First-principles data

| formula | symmetry | functional | result | experiment |
|---|---|---|---|---|
| ZrNb5C6 | C2/m | r2SCAN | elastic constant (C46) 36.4 GPa | - |
| Ca₂Au₅Zn₅ | Pmmm | r2SCAN | formation energy -0.49 eV/atom | - |
| Sc₄PdAl₁₂ | Im-3m | r2SCAN | colour CIELAB (L*) 82; colour CIELAB (a*) -1; colour CIELAB (b*) 5; colour CIELAB (C*) 5 | - |
| Sc6TeSe3S2 | C2/m | r2SCAN | field gradient Vzz (Te) 5.76 ×10²¹ V/m²; field gradient's asymmetry (Te) 0.32; field gradient Vzz (S) -0.73 ×10²¹ V/m²; field gradient's asymmetry (S) 0.72; quadrupole coupling size (S) 1.22 MHz; highest NQR line (S) 0.659 MHz | - |
| PtSiP | Pbca | r2SCAN | mean electron effective mass 1.10 m_e | - |
| SrRu₂Ge₂ | I4/mmm | r2SCAN | computed band gap 0.00 eV | - |
| ordered Hf₀.₅Ti₁.₅Ru | P4/mmm | r2SCAN | interband ε2 (0.5 eV) 61; interband ε2 (0.75 eV) 40; interband ε2 (1 eV) 32; interband ε2 (1.25 eV) 34; interband ε2 (1.5 eV) 33; interband ε2 (2 eV) 28 | - |
| La2Ni3Ga5 | Ibam | r2SCAN | resistivity times mean free path along worst axis 38.0 ×10⁻¹⁶ Ω m²; spin polarisation of current 0.0 % | - |
| Y6Ir5 | Immm | r2SCAN | elastic constant (C11) 181 GPa; elastic constant (C12) 81.7 GPa; elastic constant (C13) 90.6 GPa; elastic constant (C22) 196 GPa; elastic constant (C23) 75.2 GPa; elastic constant (C33) 180 GPa | - |
| Eu6SbO12 | R-3 | HSE06 | computed gap of one spin 5.83 eV | - |
| Zr₂Fe₃Ni₄ | C2/m | r2SCAN | elastic constant (C11) 282 GPa; elastic constant (C12) 111 GPa; elastic constant (C13) 82.1 GPa; elastic constant (C22) 290 GPa; elastic constant (C23) 100 GPa; elastic constant (C33) 312 GPa | - |
| PtRhTe₂ | R3m | r2SCAN+rVV10 | colour CIELAB (L*) 82; colour CIELAB (a*) -4; colour CIELAB (b*) 2; colour CIELAB (C*) 4 | - |
| Ti2TeS2 | P21/m | r2SCAN | colour CIELAB (L*) 66; colour CIELAB (a*) -1; colour CIELAB (b*) -1; colour CIELAB (C*) 1 | - |
| LaFeCoP₂ | I-4m2 | r2SCAN | electrons per atom (filled shells, La 5d) 2.2; electrons per atom (filled shells, La 4f) 0.2; band centre from the Fermi level (filled shells, La 4f) -1.88 eV; electrons per atom (filled shells, Fe 3d) 7.1; band centre from the Fermi level (filled shells, Fe 3d) -2.14 eV; electrons per atom (filled shells, Co 3d) 8.0 | - |
| YAgS2 | Pnma | r2SCAN shifted to the HSE06 gap | computed onset above band gap 0.41 eV; onset of direct absorption at 10 per μm 3.06 eV; direct absorption at 589 nm 0.050 per μm; efficiency of an ideal solar cell 0.5 μm thick by direct absorption 14.6 % | - |
| CrSnSe₃ | R-3 | r2SCAN | shear modulus 26.7 GPa; Young's modulus 70.2 GPa; Poisson ratio 0.32; density 5.70 g/cm³; hydrostatic bulk modulus 63.4 GPa; universal anisotropy index 0.07 | - |
| NaPdAuO₄ | Imma | HSE06 | computed band gap 1.35 eV | - |
| Sr₄CaAu₂O₈ | I4/mmm | r2SCAN | mean Bader charge (Sr) 1.58 e; mean Bader charge (Ca) 1.63 e; mean Bader charge (Au) 0.94 e; mean Bader charge (O) -1.23 e | - |
| Pm6ReO12 | R-3 | r2SCAN | net moment without 4f moments 1 μB per formula unit; magnetisation without 4f moments 0.041 T | - |
| fluorite-type PtGa₂ | - | r2SCAN | computed band gap with spin-orbit coupling 0.00 eV | band gap = 0 eV (CaF2 type, a metal, no gap) |
| K₃CaMg₂H₉ | P-3m1 | HSE06 | computed least direct gap 4.35 eV; computed band gap with spin-orbit coupling 4.33 eV | - |
| MnAu₆Ge | I4/mmm | r2SCAN | net magnetic moment 0.55 μB/atom | - |
| Ba₆Rh₂Au | P-31m | r2SCAN | nearest neighbours (Ba–Rh) 3.06 Å; nearest neighbours (Ba–Au) 3.38 Å | - |
| Ag(BF₄)₂ | C2/m | r2SCAN+rVV10 shifted to the HSE06 gap | refractive index at long wavelengths 1.55; electronic permittivity 2.42; refractive index at 589 nm 1.61; birefringence at long wavelengths 0.283; birefringence at 589 nm 0.375; Abbe number 9.9 | - |
| CaLa₂Pd₃ | P4/mmm | r2SCAN | elastic constant (C11) 103 GPa; elastic constant (C12) 47.8 GPa; elastic constant (C13) 43.1 GPa; elastic constant (C33) 98.2 GPa; elastic constant (C44) 15.5 GPa; elastic constant (C66) 16.4 GPa | - |
| C₁₆H₁₇ClN₂O₄ | P-1 | r2SCAN+rVV10 | electrons per atom (filled shells, C 2p) 2.7; band centre from the valence band top (filled shells, C 2p) -5.17 eV; electrons per atom (filled shells, H 1s) 0.7; band centre from the valence band top (filled shells, H 1s) -5.54 eV; electrons per atom (filled shells, O 2p) 4.4; band centre from the valence band top (filled shells, O 2p) -4.30 eV | - |
| Y₄PdIn₃ | P4/mmm | r2SCAN | electrons per atom (filled shells, In 5p) 2.3; band centre from the Fermi level (filled shells, In 5p) -2.19 eV | - |
| gold(I) chloride (AuCl) | P4₂/ncm | r2SCAN+rVV10 | mean Bader basin volume (Au) 23.1 Å³; mean Bader basin volume (Cl) 25.4 Å³ | - |
| BaYPt₂Ga₂ | P-3m1 | r2SCAN | field gradient Vzz (Ga) 14.5 ×10²¹ V/m²; field gradient's asymmetry (Ga) 0.00; quadrupole coupling size (Ga) 60.2 MHz; highest NQR line (Ga) 30.1 MHz | - |
| Ca₂MgZn₂ | C2/c | r2SCAN | states at the Fermi level per eV per atom of its element (Ca 3d) 0.68; states at the Fermi level per eV per atom of its element (Zn 3d) 0.005 | - |
| Ca4Rh | Pm-3m | r2SCAN | field gradient Vzz (Rh) 0.00 ×10²¹ V/m² | - |
| Y₂PtSi₂ | C2/m | r2SCAN | volume 20.0 Å³/atom | - |